Crystal	Space group	Case	Theory	Remark	Result	expt.
K	Im-3m	(001) surface, 5.2 Å film	WC	doubtful: it includes the strain energy of another functional's geometry	specific surface energy 0.1 J/m^2	K (bcc, Im-3m): mean surface energy = 0.149 J/m²
trigonal Pb₃C₂Ge	#156	-	PBE	-	density of states within about 0.2 eV of the Fermi energy 0.240 states/eV per atom	-